rev-vdW-DF2 run on AlH(CH3)2 adsorbate on the IrAl(110) slab with mixed Al–Ir termination and a pre-existing adlayer of 2.9 PF3 units per nm², surface cell area 1.02 nm² (remark: a bond is so stretched that an adsorbate may be little more than its pieces) finished: shortest interfacial Al–Ir bond, adsorbate Al to surface Ir = 2.52 Å, shortest Al_ads–Al_surf distance = 3.04 Å, shortest interfacial H–Ir bond, adsorbate H to surface Ir = 1.64 Å, Al–C bond length in the adsorbate = 1.97 Å